We ran DFT (r2SCAN) on Ca5MgS6 (space group C2/m) and found that its elastic constant (C46) is 6.7 GPa. When K2SrThS4 (space group No. 10) is calculated with r2SCAN+rVV10, the elastic constant (C46) is 7.2 GPa. We ran DFT (r2SCAN) on ScTiFeSi2 (space group C2/m) and found that its elastic constant (C46) is -6.8 GPa. When SrZrPt2Zn2 (space group No. 164) is calculated with DFT (r2SCAN), the elastic constant (C11) is 151 GPa, the elastic constant (C12) is 103 GPa, the elastic constant (C13) is 51.3 GPa, the elastic constant (C33) is 101 GPa, the elastic constant (C44) is 20.7 GPa and the elastic constant (C14) is 3.0 GPa. When Cs2Pt3USe6 (space group No. 69) is calculated with r2SCAN+rVV10, the elastic constant (C44) is 17.5 GPa, the elastic constant (C55) is 8.4 GPa and the elastic constant (C66) is 12.5 GPa. When Rb7SmFe6O2(PO4)8 (space group P-1) is calculated with r2SCAN+U, the elastic constant (C11) is 89.3 GPa, the elastic constant (C12) is 44.5 GPa, the elastic constant (C13) is 28.9 GPa, the elastic constant (C22) is 72.5 GPa, the elastic constant (C23) is 34.8 GPa and the elastic constant (C33) is 93.0 GPa. We ran DFT (r2SCAN) on Cu2C3S3 (space group No. 2) and found that its elastic constant (C45) is -18.9 GPa, its elastic constant (C46) is -4.2 GPa and its elastic constant (C56) is 7.4 GPa. We ran DFT (r2SCAN) on Ti3AgZn4 (space group No. 47) and found that its elastic constant (C44) is 26.0 GPa, its elastic constant (C55) is 94.7 GPa and its elastic constant (C66) is 102 GPa. We ran DFT (r2SCAN) on Ba3Pd2Cu2 (space group No. 12) and found that its elastic constant (C11) is 48.0 GPa, its elastic constant (C12) is 24.4 GPa, its elastic constant (C13) is 25.3 GPa, its elastic constant (C22) is 59.3 GPa, its elastic constant (C23) is 25.4 GPa and its elastic constant (C33) is 53.2 GPa. When RbEr(SeO3)Cl2 (space group No. 14) is calculated with DFT (r2SCAN), the elastic constant (C44) is 5.2 GPa, the elastic constant (C55) is 8.7 GPa, the elastic constant (C66) is 15.8 GPa, the elastic constant (C15) is -2.1 GPa, the elastic constant (C25) is 0.9 GPa and the elastic constant (C35) is 2.4 GPa. When PdPt3B2 (space group No. 6) is calculated with DFT (r2SCAN), the elastic constant (C46) is 1.1 GPa. When CrF3 (space group No. 227) is calculated with r2SCAN+U, the elastic constant (C11) is 108 GPa, the elastic constant (C12) is 39.8 GPa and the elastic constant (C44) is 50.0 GPa. We ran DFT (r2SCAN) on FeRh4CuIn2 (space group P4/mmm) and found that its elastic constant (C11) is 306 GPa, its elastic constant (C12) is 105 GPa, its elastic constant (C13) is 158 GPa, its elastic constant (C33) is 248 GPa, its elastic constant (C44) is 97.4 GPa and its elastic constant (C66) is 45.4 GPa. We ran DFT (r2SCAN) on Nb2Rh4Zn3 (space group C2/m) and found that its elastic constant (C11) is 307 GPa, its elastic constant (C12) is 193 GPa, its elastic constant (C13) is 143 GPa, its elastic constant (C22) is 252 GPa, its elastic constant (C23) is 162 GPa and its elastic constant (C33) is 293 GPa. When BaGa2Se2S2 (space group No. 66) is calculated with r2SCAN+rVV10, the elastic constant (C44) is 16.4 GPa, the elastic constant (C55) is 11.2 GPa and the elastic constant (C66) is 24.1 GPa. We ran r2SCAN+rVV10 on NiC8H12S4 (space group No. 2) and found that its elastic constant (C45) is 1.8 GPa, its elastic constant (C46) is -4.3 GPa and its elastic constant (C56) is -1.5 GPa. When La3Pd8Au (space group No. 160) is calculated with DFT (r2SCAN), the elastic constant (C11) is 162 GPa, the elastic constant (C12) is 94.5 GPa, the elastic constant (C13) is 73.8 GPa, the elastic constant (C33) is 174 GPa, the elastic constant (C44) is 25.6 GPa and the elastic constant (C14) is -5.6 GPa. We ran r2SCAN+U on Na2FeU2(C2O4)6·4H2O (space group No. 2) and found that its elastic constant (C11) is 108 GPa, its elastic constant (C12) is 16.1 GPa, its elastic constant (C13) is 21.2 GPa, its elastic constant (C22) is 89.9 GPa, its elastic constant (C23) is 26.2 GPa and its elastic constant (C33) is 68.8 GPa. When K4UO5 (space group No. 2) is calculated with DFT (r2SCAN), the elastic constant (C45) is 4.4 GPa, the elastic constant (C46) is -1.4 GPa and the elastic constant (C56) is 1.7 GPa. We ran r2SCAN+rVV10 on HgC12N6H8Cl2 (space group No. 2) and found that its elastic constant (C45) is -1.7 GPa, its elastic constant (C46) is 1.3 GPa and its elastic constant (C56) is -1.4 GPa. We ran r2SCAN+rVV10 on SnCl4·2H2O (space group Pbcn) and found that its elastic constant (C44) is 6.2 GPa, its elastic constant (C55) is 10.1 GPa and its elastic constant (C66) is 9.1 GPa. When C10H16Cl2N4O8 (space group No. 2) is calculated with r2SCAN+rVV10, the elastic constant (C24) is 0.7 GPa, the elastic constant (C25) is -0.5 GPa, the elastic constant (C26) is -4.0 GPa, the elastic constant (C34) is -1.7 GPa, the elastic constant (C35) is -10.8 GPa and the elastic constant (C36) is 0.2 GPa. When BaCo(SO4)2 (space group No. 2) is calculated with r2SCAN+U, the elastic constant (C24) is 7.2 GPa, the elastic constant (C25) is 4.4 GPa, the elastic constant (C26) is -19.3 GPa, the elastic constant (C34) is 1.3 GPa, the elastic constant (C35) is 3.5 GPa and the elastic constant (C36) is -19.6 GPa. We ran DFT (r2SCAN) on Sr5MgGa4 (space group No. 123) and found that its elastic constant (C11) is 48.4 GPa, its elastic constant (C12) is 21.2 GPa, its elastic constant (C13) is 21.8 GPa, its elastic constant (C33) is 42.9 GPa, its elastic constant (C44) is 31.0 GPa and its elastic constant (C66) is 28.4 GPa. We ran r2SCAN+rVV10 on C12H12BiCl3N2 (space group No. 2) and found that its elastic constant (C11) is 56.6 GPa, its elastic constant (C12) is 32.5 GPa, its elastic constant (C13) is 4.7 GPa, its elastic constant (C22) is 36.3 GPa, its elastic constant (C23) is 7.5 GPa and its elastic constant (C33) is 15.3 GPa. When CaIrGaSn (space group Amm2) is calculated with DFT (r2SCAN), the elastic constant (C44) is 32.2 GPa, the elastic constant (C55) is 40.2 GPa and the elastic constant (C66) is 72.9 GPa. When RhPS4 (space group No. 2) is calculated with r2SCAN+rVV10, the elastic constant (C45) is 1.7 GPa, the elastic constant (C46) is 0.5 GPa and the elastic constant (C56) is 4.4 GPa. We ran DFT (r2SCAN) on Y2Mg2Cu (space group Ibam) and found that its elastic constant (C44) is 19.6 GPa, its elastic constant (C55) is 9.8 GPa and its elastic constant (C66) is 16.1 GPa. We ran DFT (r2SCAN) on Y2Pd6Sb3 (space group No. 189) and found that its elastic constant (C11) is 137 GPa, its elastic constant (C12) is 104 GPa, its elastic constant (C13) is 80.4 GPa, its elastic constant (C33) is 145 GPa and its elastic constant (C44) is 29.5 GPa. We ran r2SCAN+rVV10 on C14H8Ag2N8 (space group P-1) and found that its elastic constant (C24) is 12.2 GPa, its elastic constant (C25) is 0.3 GPa, its elastic constant (C26) is 1.1 GPa, its elastic constant (C34) is 37.1 GPa, its elastic constant (C35) is 1.4 GPa and its elastic constant (C36) is -0.8 GPa. When C12H10N2PtS2 (space group C2/c) is calculated with r2SCAN+rVV10, the elastic constant (C46) is 1.9 GPa. We ran DFT (r2SCAN) on Pr2ZrS5 (space group No. 62) and found that its elastic constant (C44) is 56.0 GPa, its elastic constant (C55) is 34.8 GPa and its elastic constant (C66) is 52.3 GPa.